{"formula": "Al5CoIr4", "sg": "P4/mmm", "case": "+2.4% biaxial strain in the (001) plane, other dimensions held", "xc": "r²SCAN", "spectral reflectance at 589 nm [%]": 48.53, "real refractive index (589 nm)": 2.785, "extinction coefficient κ (λ = 589 nm)": 2.705, "real refractive index (193 nm)": 2.555, "extinction coefficient κ (λ = 193 nm)": 1.429}
{"formula": "C6H11NO2", "sg": "P-1", "case": "+1% uniaxial strain along [010]", "xc": "r2SCAN+D3(BJ)-ATM", "remark": "doubtful: a label or description may not fit the structure that was computed", "conduction-band effective mass [m₀]": 2.37}